Computed values

According to r2SCAN+rVV10, a free-standing (001) film of 10 cation layers cut from anatase (I41/amd) TiO2 (bare) (remark: not checked against measurements) has a surface stress along the 3.77 Å cell edge (tensile positive) of -1.42 N/m, a transverse surface stress (90° to the 3.77 Å cell axis, tensile > 0) of 6.73 N/m and a magnitude of the surface stress f_xy (x along the 3.77 Å cell edge) of 0.01 N/m.